Formula  Symmetry  Functional  Result
SrCaLaSbO6  P-1  r²SCAN  second-order elastic constant C45 -6.0 GPa; second-order elastic constant C46 6.2 GPa; second-order elastic constant C56 -4.5 GPa
C6H7BrO4  P21  r²SCAN+rVV10  second-order elastic constant C46 1.5 GPa
tetragonal ordered IrGa0.8Al0.2  #123  r²SCAN  second-order elastic constant C11 384 GPa; second-order elastic constant C12 134 GPa; second-order elastic constant C13 238 GPa; second-order elastic constant C33 241 GPa; second-order elastic constant C44 83.7 GPa; second-order elastic constant C66 89.3 GPa
triclinic AgZn2WO6  #1  r²SCAN  second-order elastic constant C11 240 GPa; second-order elastic constant C12 111 GPa; second-order elastic constant C13 91.6 GPa; second-order elastic constant C22 218 GPa; second-order elastic constant C23 72.5 GPa; second-order elastic constant C33 87.1 GPa
CuAu-type NaBi  -  r²SCAN+rVV10  second-order elastic constant C11 73.2 GPa; second-order elastic constant C12 22.4 GPa; second-order elastic constant C13 15.7 GPa; second-order elastic constant C33 56.5 GPa; second-order elastic constant C44 12.4 GPa; second-order elastic constant C66 10.0 GPa
monoclinic La6AsP3S2  #12  r²SCAN+rVV10  second-order elastic constant C46 -10.1 GPa
orthorhombic KBaPSe4  #62  r²SCAN+rVV10  second-order elastic constant C44 13.8 GPa; second-order elastic constant C55 10.9 GPa; second-order elastic constant C66 4.3 GPa
triclinic Ba6Co5O15  #1  r²SCAN+U  second-order elastic constant C45 15.4 GPa; second-order elastic constant C46 16.3 GPa; second-order elastic constant C56 15.7 GPa
orthorhombic lithium manganese arsenate (LiMnAsO4)  #62  r²SCAN+U  second-order elastic constant C11 129 GPa; second-order elastic constant C12 60.6 GPa; second-order elastic constant C13 48.7 GPa; second-order elastic constant C22 150 GPa; second-order elastic constant C23 42.7 GPa; second-order elastic constant C33 166 GPa
YPt2Cu3  Imm2  r²SCAN  second-order elastic constant C11 237 GPa; second-order elastic constant C12 99.8 GPa; second-order elastic constant C13 138 GPa; second-order elastic constant C22 256 GPa; second-order elastic constant C23 88.5 GPa; second-order elastic constant C33 170 GPa
CaSn3S4  Cmmm  r²SCAN  second-order elastic constant C44 19.9 GPa; second-order elastic constant C55 60.0 GPa; second-order elastic constant C66 20.3 GPa
Ta5VC6  C2/m  r²SCAN  second-order elastic constant C11 606 GPa; second-order elastic constant C12 163 GPa; second-order elastic constant C13 188 GPa; second-order elastic constant C22 595 GPa; second-order elastic constant C23 184 GPa; second-order elastic constant C33 573 GPa